Crystal  Symmetry  Case  Theory  Remark  Formation energy [eV/atom]
RbCaSbBr6  P-31m  -  r2SCAN  -  -1.6
NbRe2S3Se3  P3m1  -  rev-vdW-DF2  -  -0.5
Hf2TaSi2Ge  Cmmm  -  PBEsol  -  -0.4
HfTaZr2Ge2  P4mm  -  LDA  -  -0.5
FeTl12  Im-3  -  r2SCAN  -  0.2
CuAs2O6  P-1  -  PBEsol  -  -1.0
Ba3Mg2Cu2Bi4  P-3m1  -  PBEsol  doubtful: it includes the strain energy of another functional's geometry  -0.6
TaOBr2I  C2/m  -  mBEEF  doubtful: it includes the strain energy of another functional's geometry  -1.5
YCuTe2  C2/m  -  HSE06  -  -1.1
MgPd4Cu4  I4/mmm  -  r2SCAN  -  -0.2
UNiGa  P-62m  -  LDA  doubtful: it includes the strain energy of another functional's geometry  -0.2
Hf2CN  Pmm2  -  PET-OMat-S (machine-learned potential)  -  -1.5
Ti6MoAl5  Cmmm  -  HSE06  -  -0.4
Cd8SeS3Te4  C2  -  PET-OMat-S (machine-learned potential)  -  -0.5
UCu2Ge2  I4/mmm  -  r2SCAN  -  -0.3
ZrPdSi3  P2/m  -  PBEsol  -  -0.6
KLaNb2O6  C2/m  -  r2SCAN  -  -2.8
CsTlNaYCl6  F-43m  -  PET-OMAD-S (machine-learned potential)  -  -1.9
BaCoCu2  R-3m  -  PET-OMat-S (machine-learned potential)  -  0.2
Ba2AgAl2O6  C2/m  -  WC  doubtful: it includes the strain energy of another functional's geometry  -2.4
Pb2Te3  P1  -  r2SCAN  -  -0.3
Ca2LaIn9  I4/mmm  ordered I4/mmm structure with 56% unlike-atom pairs  r2SCAN  -  -0.5
Sc3AsS  P21/m  -  r2SCAN+SOC  doubtful: it includes the strain energy of another functional's geometry  -1.5
Sc5Hf3N8  R-3m  -  r2SCAN  -  -2.2
Ba2SrCu3As3  R32  ordered R32 structure with 58% unlike-atom pairs  PBEsol  -  -0.8
ordered Cd0.8Zn0.2S  I-4m2  -  LDA  -  -0.7
ordered MgS0.5Te0.5  P1  -  LAK  doubtful: it includes the strain energy of another functional's geometry  -1.3
Mg8Pt4Pd2ZnCu  P2/m  -  PET-MAD-S 1.6 (machine-learned potential)  -  -0.7
NbCu2  Immm  -  RPA@r2SCAN  doubtful: it includes the strain energy of another functional's geometry  0.1
In3HfRh8  P3m1  -  r2SCAN  -  -0.3
Ag2CdGeS3Se  Cm  -  r2SCAN  -  -0.4
CoGa2  Fddd  -  MACE-MPA-0 (machine-learned potential)  -  -0.3